Simulation summary

formula  case  theory  remark  binding energy Eb of the fluorine 1s level with respect to the vacuum level of the surface without adsorbates (calibrated to one measured line) [eV]
fluorinated (-111) surface of monoclinic HfO2 with 18.3 F atoms per nm²  surface F atom (bonded to Hf, and to Hf of the adsorbate; 0.5 Å above the adsorbate-free surface's top heavy atom) beside intact adsorbed HfCp(NMe2)3, θ = 0.76 nm⁻²  HSE06 ΔSCF on r2SCAN+rVV10 geometries  its lab check passed, but had no case like this; the surface is metastable, as it has a lower form; a bond of the surface opens  692.68